Computed values

[transition-state theory with Eckart tunneling on PBE0-D3(BJ)//ωB97X-D3(BJ)] ligand redistribution SiH₂I₂(g) + Ga(CH₃)₃(g) → SiHI₂CH₃(g) + GaH(CH₃)₂(g) (remark: not checked against measurements): log10(k_∞/cm³ molecule⁻¹ s⁻¹) at 100 °C = -25.6, log10(k_∞/cm³ molecule⁻¹ s⁻¹) at 200 °C = -23.4, log10(k_∞/cm³ molecule⁻¹ s⁻¹) at 300 °C = -22.0, log10(k_∞/cm³ molecule⁻¹ s⁻¹) at 400 °C = -21.0
[transition-state theory with Eckart tunneling on PW6B95-D3(BJ)//ωB97X-D3(BJ)] protonolysis channel of the gas-phase Zn(C₂H₅)₂ + (CH₃)₃CNH₂ reaction leading to Zn((CH₃)₃CNH)(C₂H₅) + C₂H₆ (remark: the same calculation in ωB97M-V missed its lab check on rates): log10(k_∞/cm³ molecule⁻¹ s⁻¹) at 100 °C = -27.4, log10(k_∞/cm³ molecule⁻¹ s⁻¹) at 200 °C = -25.1, log10(k_∞/cm³ molecule⁻¹ s⁻¹) at 300 °C = -23.4, log10(k_∞/cm³ molecule⁻¹ s⁻¹) at 400 °C = -22.2
[transition-state theory with Eckart tunneling on PBE0-D3(BJ)//ωB97X-D3(BJ)] the gas-phase protolysis Si(CH3)3(N(CH3)2) + CH3C(O)OH → Si(CH3)2(N(CH3)2)(OC(CH3)(O)) + CH4 (remark: the same calculation in ωB97M-V missed its lab check on rates): log10(k_∞/cm³ molecule⁻¹ s⁻¹) at 100 °C = -36.5, log10(k_∞/cm³ molecule⁻¹ s⁻¹) at 200 °C = -32.3, log10(k_∞/cm³ molecule⁻¹ s⁻¹) at 300 °C = -29.5, log10(k_∞/cm³ molecule⁻¹ s⁻¹) at 400 °C = -27.4
[transition-state theory with Eckart tunneling on ωB97M-V//ωB97X-D3(BJ)] gas-phase insertion Pt(CH3)3Cp + SiHCl → Pt(SiHClCH3)(CH3)2Cp (remark: this method missed its lab check on rates; may be far slower at low pressure; another path may be far faster): log10(k_∞/cm³ molecule⁻¹ s⁻¹) at 100 °C = -20.1, log10(k_∞/cm³ molecule⁻¹ s⁻¹) at 200 °C = -19.2, log10(k_∞/cm³ molecule⁻¹ s⁻¹) at 300 °C = -18.6, log10(k_∞/cm³ molecule⁻¹ s⁻¹) at 400 °C = -18.1
[transition-state theory with Eckart tunneling on r2SCAN-D4//ωB97X-D3(BJ)] gas-phase ligand exchange Sc(Me-amd)Cp2 + Si2H6 → ScHCp2 + CH3NC(CH3)N(CH3)SiH2SiH3, Me-amd: N,N'-dimethylacetamidinate (remark: not checked against measurements): log10(k_∞/cm³ molecule⁻¹ s⁻¹) at 100 °C = -30.1, log10(k_∞/cm³ molecule⁻¹ s⁻¹) at 200 °C = -25.5, log10(k_∞/cm³ molecule⁻¹ s⁻¹) at 300 °C = -22.8, log10(k_∞/cm³ molecule⁻¹ s⁻¹) at 400 °C = -21.6
[transition-state theory with Eckart tunneling on PW6B95-D3(BJ)//ωB97X-D3(BJ)] reaction of HfI₄ with H₂O₂ to form Hf(OOH)I₃ and HI in the gas phase (remark: the same calculation in ωB97M-V missed its lab check on rates): log10(k_∞/cm³ molecule⁻¹ s⁻¹) at 100 °C = -14.9, log10(k_∞/cm³ molecule⁻¹ s⁻¹) at 200 °C = -14.7, log10(k_∞/cm³ molecule⁻¹ s⁻¹) at 300 °C = -14.5, log10(k_∞/cm³ molecule⁻¹ s⁻¹) at 400 °C = -14.3
[transition-state theory with Eckart tunneling on r2SCAN-D4//ωB97X-D3(BJ)] gas-phase reaction of AlH(CH₃)₂ with (CH₃)₃CNH₂ giving AlH((CH₃)₃CNH)(CH₃) and CH₄ (remark: the same calculation in ωB97M-V missed its lab check on rates): log10(k_∞/cm³ molecule⁻¹ s⁻¹) at 100 °C = -14.9, log10(k_∞/cm³ molecule⁻¹ s⁻¹) at 200 °C = -15.0, log10(k_∞/cm³ molecule⁻¹ s⁻¹) at 300 °C = -15.0, log10(k_∞/cm³ molecule⁻¹ s⁻¹) at 400 °C = -15.0
[transition-state theory with Eckart tunneling on CCSD(T)//ωB97X-D3(BJ)] reaction of Mo(CH₃O)F₅ with CH₃OH to form Mo(CH₃O)₂F₄ and HF in the gas phase (remark: the same calculation in ωB97M-V missed its lab check on rates; its basis overbinds saddles with such heavy atoms, so the barrier is probably too low): log10(k_∞/cm³ molecule⁻¹ s⁻¹) at 100 °C = -20.7, log10(k_∞/cm³ molecule⁻¹ s⁻¹) at 200 °C = -19.6, log10(k_∞/cm³ molecule⁻¹ s⁻¹) at 300 °C = -18.9, log10(k_∞/cm³ molecule⁻¹ s⁻¹) at 400 °C = -18.3